r2SCAN+rVV10 gives initially bare wurtzite ZnO(10-10), after replacing 6.0 O per nm² by 2 Cl each (1.34 nm² cell) (remark: from a provisional projection) a mean Cl-Zn ICOHP (added Cl bonded to 2 Zn) of -1.78 eV and a mean Cl-Zn bond order ICOBI (added Cl bonded to 2 Zn) of 0.26.